Calculated properties

[r²SCAN] NaBH4 [P42/nmc], (001) surface, 5.8 Å film (remark: doubtful: it includes the strain energy of another functional's geometry): surface energy σ = 0.2 J m⁻²
[r²SCAN] Al4CoRh2Ru(1 1 0) [P4mm, #99], 10.4 Å thick (remark: doubtful: it includes the strain energy of another functional's geometry): surface energy σ = 2.3 J m⁻²
[r²SCAN] half-Heusler FeTaSb(1 1 0), 14.7 Å thick (remark: doubtful): surface energy σ = 2.2 J m⁻²
[PBEsol] W2TaN3(10-10) [P-62c, #190], 13.0 Å thick (remark: doubtful: it includes the strain energy of another functional's geometry): surface energy σ = 2.5 J m⁻²
[MACE-MPA-0 (machine-learned potential)] Cu2Mn(0001) [P-3m1, #164], 18.7 Å thick: surface energy σ = 1.3 J m⁻²
[PBE] CoPdO2 delafossite(11-20), 8.6 Å thick: surface energy σ = 1.4 J m⁻²
[LDA] B1 KCl(0 0 1), 15.6 Å thick: surface energy σ = 0.2 J m⁻² [observed: surface energy = 0.11 J/m² ((001) face, extrapolated to 0 K, cleavage or contact angle)]
[r2SCAN+rVV10] orthorhombic PtSi [Pnma], (010) surface, 5.4 Å film (remark: doubtful: it includes the strain energy of another functional's geometry): surface energy σ = 1.8 J m⁻²
[PET-MAD-S 1.6 (machine-learned potential)] HgCdSe2(1 1 0) [Pmn2_1, #31], 11.4 Å thick: surface energy σ = 0.2 J m⁻²
[LDA] Co3Se4(0 0 1) [C2/m, #12], 15.8 Å thick (remark: doubtful: it includes the strain energy of another functional's geometry): surface energy σ = 1.5 J m⁻²
[AM05] NiPdSi2(0 1 0) [Pmc2_1, #26], 17.8 Å thick (remark: doubtful: it includes the strain energy of another functional's geometry): surface energy σ = 2.0 J m⁻²
[PET-MAD-S 1.6 (machine-learned potential)] InBNSb(11-20) [R3m, #160], 7.2 Å thick: surface energy σ = 0.6 J m⁻²
[PET-OMAD-S (machine-learned potential)] MoWC2(1 0 0) [Imm2, #44], 7.3 Å thick: surface energy σ = 3.8 J m⁻²
[rSCAN] B20 MnGe(0 0 1), 9.4 Å thick (remark: doubtful: it includes the strain energy of another functional's geometry): surface energy σ = 1.2 J m⁻²
[PBE] Pb2SSe(11-20) [R-3m, #166], 6.4 Å thick: surface energy σ = 0.6 J m⁻²
[PBE] wurtzite InSb(10-10) [P6_3mc, #186], 4.0 Å thick: surface energy σ = 0.3 J m⁻²